Computed values

Crystal & Method & Remark & Refractive index at 1550 nm \\
\hline
amorphous As₂₇Te₄₉Se₂₄ & r2SCAN with HSE06's shift & a learned potential made the glass & 4.250 \\